{"compound": "LiCNi3", "space_group": "Pm-3m", "system": "on the lattice of MgCNi3", "method": "GGA-PBE", "density of electronic states g(E) within roughly 0.2 eV on either side of the Fermi level [states/eV per atom]": 0.850, "spin polarization ratio near the Fermi energy [%]": 24.42, "maximum site-projected spin moment [Bohr magnetons]": 0.211}
{"compound": "Pb2SiC2", "space_group": "R3m", "method": "r²SCAN", "remark": "doubtful", "density of electronic states g(E) within roughly 0.2 eV on either side of the Fermi level [states/eV per atom]": 0.289}
{"compound": "Ti2CN", "space_group": "P4/mmm", "method": "r²SCAN", "density of electronic states g(E) within roughly 0.2 eV on either side of the Fermi level [states/eV per atom]": 0.303, "average Fermi velocity [10⁵ m/s]": 6.276}
{"compound": "intermetallic CoAg", "space_group": "#65", "method": "GGA-PBE", "density of electronic states g(E) within roughly 0.2 eV on either side of the Fermi level [states/eV per atom]": 1.056, "average Fermi velocity [10⁵ m/s]": 3.353, "spin polarization ratio near the Fermi energy [%]": -73.30, "maximum site-projected spin moment [Bohr magnetons]": 1.833}
{"compound": "mercury antimonide Hg3Sb2", "space_group": "#224", "system": "constrained to the Cd3Sb2 lattice", "method": "PBE+D4", "remark": "doubtful", "density of electronic states g(E) within roughly 0.2 eV on either side of the Fermi level [states/eV per atom]": 0.438}
{"compound": "GaAlPSb", "space_group": "R3m", "method": "r²SCAN", "density of electronic states g(E) within roughly 0.2 eV on either side of the Fermi level [states/eV per atom]": 0.020}
{"compound": "hafnium vanadium selenide HfVSe4", "system": "atomically thin sheet", "method": "GGA-PBEsol", "density of electronic states g(E) within roughly 0.2 eV on either side of the Fermi level [states/eV per atom]": 0.456, "spin polarization ratio near the Fermi energy [%]": 72.97, "maximum site-projected spin moment [Bohr magnetons]": 1.134}
{"compound": "vanadium aluminum oxide VAlO3", "space_group": "#148", "system": "-4.5% biaxial strain in (0001), no Poisson relaxation", "method": "GGA-PBEsol", "density of electronic states g(E) within roughly 0.2 eV on either side of the Fermi level [states/eV per atom]": 0.330, "spin polarization ratio near the Fermi energy [%]": -90.39, "maximum site-projected spin moment [Bohr magnetons]": 0.683, "ΔE vs. the undeformed cell [meV atom⁻¹]": 50.43, "average in-plane normal stress (+ tensile, − compressive) [GPa]": -21.93}
{"compound": "chromium manganese zinc carbide Cr3Mn3Zn2C2", "space_group": "#115", "method": "revPBE", "density of electronic states g(E) within roughly 0.2 eV on either side of the Fermi level [states/eV per atom]": 0.818, "spin polarization ratio near the Fermi energy [%]": -0.57, "maximum site-projected spin moment [Bohr magnetons]": 2.465}
{"compound": "intermetallic Ni3Sn2Bi2", "space_group": "#12", "system": "-2% biaxial strain parallel to (010)", "method": "r²SCAN", "remark": "doubtful: the k-mesh, or the interpolation on it, may be too coarse", "density of electronic states g(E) within roughly 0.2 eV on either side of the Fermi level [states/eV per atom]": 0.412}
{"compound": "manganese arsenide (MnAs)", "space_group": "#194", "system": "wurtzite starting geometry", "measured": "ordered moment = 3.4 μB (NiAs type, for Mn)", "method": "GGA-PBEsol", "remark": "not the ground state", "density of electronic states g(E) within roughly 0.2 eV on either side of the Fermi level [states/eV per atom]": 0.965, "spin polarization ratio near the Fermi energy [%]": -20.98, "maximum site-projected spin moment [Bohr magnetons]": 3.120, "energy difference ΔE with respect to the Pnma phase [meV atom⁻¹]": 439.5}
{"compound": "iron cobalt boride FeCoB2", "space_group": "#31", "system": "-1.5% biaxial strain parallel to (010)", "method": "GGA-PBEsol", "density of electronic states g(E) within roughly 0.2 eV on either side of the Fermi level [states/eV per atom]": 0.597, "spin polarization ratio near the Fermi energy [%]": -64.46, "maximum site-projected spin moment [Bohr magnetons]": 1.144, "ΔE vs. the undeformed cell [meV atom⁻¹]": 4.800, "average in-plane normal stress (+ tensile, − compressive) [GPa]": -6.879}
{"compound": "intermetallic CoCuAl2", "space_group": "#187", "method": "RPBE", "density of electronic states g(E) within roughly 0.2 eV on either side of the Fermi level [states/eV per atom]": 0.455, "spin polarization ratio near the Fermi energy [%]": -7.30, "maximum site-projected spin moment [Bohr magnetons]": 0.817}
{"compound": "intermetallic NbMoRu6", "space_group": "#123", "system": "+2% biaxial strain parallel to (001)", "method": "LAK", "density of electronic states g(E) within roughly 0.2 eV on either side of the Fermi level [states/eV per atom]": 1.006}
{"compound": "CoPbH3", "space_group": "Cmcm", "system": "at 1 GPa", "method": "rVV10", "density of electronic states g(E) within roughly 0.2 eV on either side of the Fermi level [states/eV per atom]": 0.447}
{"compound": "YAlGe", "space_group": "I41md", "method": "GGA-PBEsol", "remark": "doubtful", "density of electronic states g(E) within roughly 0.2 eV on either side of the Fermi level [states/eV per atom]": 0.140}
{"compound": "ZrMoS5", "space_group": "I4mm", "system": "at 2 GPa", "method": "GGA-PBEsol", "density of electronic states g(E) within roughly 0.2 eV on either side of the Fermi level [states/eV per atom]": 0.499}
{"compound": "intermetallic SrFePbBi", "space_group": "#139", "method": "GGA-PBE", "density of electronic states g(E) within roughly 0.2 eV on either side of the Fermi level [states/eV per atom]": 1.059, "maximum site-projected spin moment [Bohr magnetons]": 2.337}
{"compound": "titanium tantalum silicide TiTaSi2", "space_group": "#25", "method": "r²SCAN", "density of electronic states g(E) within roughly 0.2 eV on either side of the Fermi level [states/eV per atom]": 0.498, "average Fermi velocity [10⁵ m/s]": 5.390}
{"compound": "gold dioxide (AuO2)", "space_group": "#63", "method": "PBE+D3(BJ)", "density of electronic states g(E) within roughly 0.2 eV on either side of the Fermi level [states/eV per atom]": 0.776, "Hill shear modulus [GPa]": 22.69, "polycrystalline Young's modulus (Hill) [GPa]": 56.53, "Poisson's ratio from the Hill-averaged bulk and shear moduli": 0.245}
{"compound": "Sb3Se2", "space_group": "#113", "method": "GGA-PBEsol", "density of electronic states g(E) within roughly 0.2 eV on either side of the Fermi level [states/eV per atom]": 0.368}
{"compound": "intermetallic BaPb", "space_group": "#63", "method": "GGA-PBEsol", "density of electronic states g(E) within roughly 0.2 eV on either side of the Fermi level [states/eV per atom]": 0.438, "average Fermi velocity [10⁵ m/s]": 3.835}
{"compound": "intermetallic IrCu", "space_group": "#65", "method": "r²SCAN", "density of electronic states g(E) within roughly 0.2 eV on either side of the Fermi level [states/eV per atom]": 1.028, "average Fermi velocity [10⁵ m/s]": 3.952}
{"compound": "bcc iron", "measured": "shear modulus = 81 GPa (298 K), Young's modulus = 197 GPa (refined iron), C11 = 234 GPa (bcc, single crystal, 298 K)", "method": "GGA-PBE", "density of electronic states g(E) within roughly 0.2 eV on either side of the Fermi level [states/eV per atom]": 0.962, "average Fermi velocity [10⁵ m/s]": 3.961, "spin polarization ratio near the Fermi energy [%]": 47.85, "Hill shear modulus [GPa]": 86.90, "polycrystalline Young's modulus (Hill) [GPa]": 226.8, "elastic stiffness coefficient c11 [GPa]": 279.1}